Computed values

Within transition-state theory on optB88-vdW//r2SCAN+rVV10, the reaction Si(nBu)(OH)3 → Si(nBu)(OH)2* + OH* (Si(nBu)(OH)3 = butyltrihydroxysilane) on clean Mo(110) (1.12 nm² cell, gas at 10 Pa) (remark: r2SCAN+rVV10 missed its lab check on sticking probabilities) is found to have a log10 of the rate constant of the reaction from the adsorbed state in s⁻¹ (250 °C) of 11.7.

Within HSE06 ΔSCF on r2SCAN+rVV10 geometries, a surface In atom (bonded to 4 O, and to O of the adsorbate; 1.1 Å below the adsorbate-free surface's top heavy atom) beside reacted acetic acid (split into C2H3O2 (on In and Zn) and H (on O)) on bare a-InGaZnO4 (coverage 0.86 per nm²) (remark: its lab check passed, but had no case like this; one small patch, and a learned potential made the glass; other products may be lower) is found to have a core-level In 3d5/2 binding-energy shift (relative to the substrate's own line) of 0.46 eV.

the TS of the ligand exchange SiCl(CH3)3(g) + Zn(C2H5)2(g) → Si(CH2CH3)(CH3)3(g) + Zn(C2H5)Cl(g) (singlet path) was studied in ωB97X-D3(BJ), where its Si-Cl distance (breaking bond) equals 2.37 Å, its Si-Cl Mayer bond order (breaking bond) equals 0.64, its Zn-C distance (breaking bond) equals 2.04 Å, its Zn-C Mayer bond order (breaking bond) equals 0.72, its Si-C distance (forming bond) equals 2.57 Å and its Si-C Mayer bond order (forming bond) equals 0.29.

the reaction CH2N* → HCN* + H* on W(110) was studied in r2SCAN+rVV10//rev-vdW-DF2 (remark: the same calculation in rev-vdW-DF2 missed its lab check), where its activation barrier from the adsorbed reactant equals 0.27 eV.

B on Si's site next to interstitial C in diamond cubic Si (space group Fd-3m) (in its lowest form at each charge) was studied in r2SCAN meta-GGA, where its relaxation volume (charge +1, Fermi level at the valence band top) equals -3.6 Å³, its relaxation volume (charge +1, Fermi level at the conduction band bottom) equals -6.4 Å³, its slope of the formation energy with tensile biaxial strain in the (001) plane (charge +1, Fermi level at the valence band top) equals 27 meV/%, its slope of the formation energy with tensile strain under uniaxial stress along [110] (charge +1, Fermi level at the valence band top, minimum over orientations) equals -44 meV/% and its slope of the formation energy with tensile strain under uniaxial stress along [110] (charge +1, Fermi level at the valence band top, maximum over orientations) equals 70 meV/%.

Within a collision-limit estimate on ωB97M(2)//PBE0-D3(BJ), the gas-phase reaction WO2(NMe2)2 → WO2(NMe2) + NMe2 (remark: not checked against measurements) is found to have a log10 of an upper bound on the high-pressure rate constant in s⁻¹ (200 °C) of -21.1, a log10 of an upper bound on the high-pressure rate constant in s⁻¹ (300 °C) of -13.9 and a log10 of an upper bound on the high-pressure rate constant in s⁻¹ (400 °C) of -8.9.

one Br atom on free-standing monolayer h-BN with a four-atom hole (one N and its three neighbours) whose 6 rim atoms are replaced by O was studied in transition-state theory on r2SCAN+rVV10 (remark: not checked against measurements; the atom probably desorbs more easily than it passes; rough, by a factor of ten or more; no tunnelling), where its log10 of the rate of crossing the barrier through the sheet in s⁻¹ (from where it lands, 25 °C) equals -17.7, its log10 of the prefactor for crossing the barrier through the sheet in s⁻¹ (from where it lands, 25 °C) equals 11.2, its log10 of the rate of crossing the barrier through the sheet in s⁻¹ (from where it lands, 400 °C) equals -1.6 and its log10 of the prefactor for crossing the barrier through the sheet in s⁻¹ (from where it lands, 400 °C) equals 11.2.

Within HSE06 hybrid DFT, a nearest-neighbor F_O–C_Al pair in alpha-aluminium oxide (space group R-3c) (in its lowest form at each charge) (remark: the supercell may bias an open shell's anisotropy; a charge isn't stable at this strain; not checked against measurements) is found to have a transition level above the valence band top at +2% biaxial strain in the (001) plane (+2/+1) of 4.430 eV.

Within HSE06-D3//r2SCAN+rVV10, GaMe adsorbed on α-cristobalite SiO2(101) with 4.9 single silanols per nm² (coverage 0.61 per nm², intact) (remark: the same calculation in r2SCAN+rVV10 missed its lab check; at best metastable, as a reacted form is lower in r2SCAN+rVV10) is found to have an adsorption energy (negative if bound) of -0.76 eV.

the fifth transition state in the aqueous cleavage of the Si-N bond of Si(NH2)2F-NHSiH3 (a cluster model of silicon nitride) by HF with HCl (3 further explicit waters, etchant at 1 mol/L, its parts already together, associative path; at this point: Si-N breaks) was studied in B3LYP-D4/C-PCM, where its Si-N distance (bond to the leaving group) equals 3.059 Å and its magnitude of the imaginary frequency equals 62 cm-1.

Ti-doped antipolar orthorhombic Pbca Hf0.5Zr0.5O2 with 6.25% of the cation sites occupied by Ti (clamped to the polar phase's (001) plane at -3% biaxial strain, in its own lowest orientation, one quasi-random Hf15Zr15Ti2O64 cell) was studied in r2SCAN+rVV10 (remark: not checked against measurements), where its energy relative to the polar Pca21 film equals -87.2 meV per formula unit.

Within transition-state theory on optB88-vdW//r2SCAN+rVV10, tricarbonyl(2,3-dimethylbutadiene)ruthenium adsorbed on a full inhibitor layer of trimethoxy(propyl)silane (bound by Si(nPr)(OMe)3 → SiC6H15O3* + ½ H2; 1.9 per nm²) on clean Ru(0001) (1.57 nm² cell, gas at 10 Pa) (remark: not checked against measurements; with estimated vibrations) is found to have a log10 of the equilibrium fractional coverage by the intact molecule, ignoring reactions (250 °C) of -8.9.